Simulation summary

regular Si-O bond near the interface of nitrided SiO2 on 4H-SiC(11-20), 0.7 Å into the amorphous SiO2 from interface 1, total charge 0, reaction: Si-O + H2 → Si-H + H-O; r²SCAN + harmonic transition-state theory (remark: one path at one site in one model; only H's modes are counted; no tunnelling; not checked against measurements); forward H/D kinetic isotope effect at 125 °C 1.6; forward H/D kinetic isotope effect at 400 °C 1.8; reverse-rate isotope ratio, H over D, at T = 125 °C 4.0; reverse-rate isotope ratio, H over D, at T = 400 °C 2.5
Si DB with three O nearest neighbours near the Si(001)/SiO₂ interface (model #2), 2.6 Å into the amorphous SiO2 from interface 1, total charge 0, reaction: among the atoms of Si• + HCl, a step that breaks H-Cl and Si-H and forms Si-H and Si-Cl; r²SCAN + harmonic transition-state theory (remark: one path at one site in one model; a more direct path may be much lower; only H's modes are counted, with one too many at the saddle; no tunnelling; not checked against measurements); forward H/D kinetic isotope effect at 125 °C 1.2; forward H/D kinetic isotope effect at 400 °C 1.1; reverse-rate isotope ratio, H over D, at T = 125 °C 0.6; reverse-rate isotope ratio, H over D, at T = 400 °C 0.8
O vacancy near the interface of a HfO₂ and SiO₂ bilayer on Si(001), HfO₂ outermost, 0.3 Å into the Si from interface 1, the upper (001) face of Si against SiO2, total charge 0, reaction: Si-Si + H2 → Si-H + H-Si; r²SCAN + harmonic transition-state theory (remark: one path at one site in one model; only H's modes are counted; no tunnelling; not checked against measurements); forward H/D kinetic isotope effect at 125 °C 2.7; forward H/D kinetic isotope effect at 400 °C 2.2; reverse-rate isotope ratio, H over D, at T = 125 °C 2.5; reverse-rate isotope ratio, H over D, at T = 400 °C 1.9
regular O atom near the interface of amorphous Al₂O₃ on cubic bixbyite (Ia3̄) In₂O₃(001), 1.2 Å into the amorphous Al2O3 from interface 1, total charge +1, reaction: O-H → H on another O, sought towards the channel's middle; r²SCAN + harmonic transition-state theory (remark: one path at one site in one model; only H's modes are counted, with one too many at the saddle; no tunnelling; not checked against measurements); forward H/D kinetic isotope effect at 125 °C 1.2; forward H/D kinetic isotope effect at 400 °C 1.1